Computed values

## Cs2 S6 U1 Y2 in C2/m
r²SCAN+rVV10 shifted to the HSE06 gap results
refractive index at 589 nm normal to the ab plane: 2.01
principal refractive index at 589 nm (6° from a): 2.14
principal refractive index at 589 nm approximately along b*: 2.15

## MnAlO3 in P-1
r²SCAN+U shifted to the HSE06 gap results
n(589 nm) at 60° from the b axis: 1.87
n(589 nm) at 36° from the b axis: 2.17
principal refractive index at 589 nm (48° from a): 2.21

## C$_{17}$H$_{13}$F$_4$NO in P$\bar{1}$
r²SCAN+rVV10 shifted to the HSE06 gap results
index of refraction for a-polarized light (589 nm): 1.54
principal index of refraction at λ = 589 nm with vibration direction 14° from c: 1.86
n(589 nm) at 30° from the b axis: 2.14

## Rb4 Te8 U1 Y3 in R-3m
r²SCAN+rVV10 shifted to the HSE06 gap results
RI at 589 nm (polarization ⊥ c): 2.41
c-axis refractive index at 589 nm: 2.36

## KHSi$_2$O$_5$ in Pnma
r²SCAN shifted to the HSE06 gap results
index of refraction for a-polarized light (589 nm): 1.54
real part of the refractive index for E ∥ b at 589 nm: 1.50
c-axis refractive index at 589 nm: 1.51
measured: KHSi2O5 (orthorhombic): refractive index = 1.53 (anisotropic crystal), refractive index = 1.53

## YBiO$_4$ in P2/c
r²SCAN shifted to the HSE06 gap results
real part of the refractive index for E ∥ b at 589 nm: 2.39
c-axis refractive index at 589 nm: 2.41
index of refraction for 589 nm light polarized perpendicular to the bc-plane: 2.53

## Rb8CmO6 in P-1
r²SCAN+rVV10 shifted to the HSE06 gap results
n(589 nm) at 46° from the b axis: 1.89
n(589 nm) at 58° from the b axis: 1.94
principal refractive index at 589 nm (27° from a): 2.08

## K2NaScBi2 in Ibam
r²SCAN+rVV10 shifted to the HSE06 gap results
index of refraction for a-polarized light (589 nm): 3.13
real part of the refractive index for E ∥ b at 589 nm: 3.21
c-axis refractive index at 589 nm: 4.03

## Sr$_3$AlP$_3$ in Pnma
r²SCAN+rVV10 shifted to the HSE06 gap results
index of refraction for a-polarized light (589 nm): 3.11
real part of the refractive index for E ∥ b at 589 nm: 3.26
c-axis refractive index at 589 nm: 3.12

## GdIn3S6 in P21/m
r²SCAN shifted to the HSE06 gap results
principal index of refraction at λ = 589 nm with vibration direction 51° from c: 2.93
real part of the refractive index for E ∥ b at 589 nm: 3.01
principal refractive index at 589 nm (28° from a): 3.16

## C2H8N8O6Sr in C2/c
r²SCAN+rVV10 shifted to the HSE06 gap results
principal refractive index at 589 nm (6° from a): 1.60
real part of the refractive index for E ∥ b at 589 nm: 1.75
refractive index approximately perpendicular to (001) at a wavelength of 589 nm: 1.86

## Cu8SiSe6 in Pmn21
r²SCAN shifted to the HSE06 gap results
index of refraction for a-polarized light (589 nm): 3.51
real part of the refractive index for E ∥ b at 589 nm: 3.41
c-axis refractive index at 589 nm: 3.53

## TlAgCa$_2$Br$_6$ in R3
r²SCAN+rVV10 shifted to the HSE06 gap results
RI at 589 nm (polarization ⊥ c): 1.97
c-axis refractive index at 589 nm: 1.94

## EuI2 in Pbca
r²SCAN+rVV10 shifted to the HSE06 gap results
index of refraction for a-polarized light (589 nm): 2.02
real part of the refractive index for E ∥ b at 589 nm: 2.02
c-axis refractive index at 589 nm: 2.04

## Li$_5$AtCl$_4$ in P3m1
r²SCAN shifted to the HSE06 gap+SOC results
RI at 589 nm (polarization ⊥ c): 1.74
c-axis refractive index at 589 nm: 1.75

## Cu$_2$CdSiTe$_2$Se$_2$ in Fmm2
r²SCAN+rVV10 shifted to the HSE06 gap results
index of refraction for a-polarized light (589 nm): 3.26
real part of the refractive index for E ∥ b at 589 nm: 3.27
c-axis refractive index at 589 nm: 3.41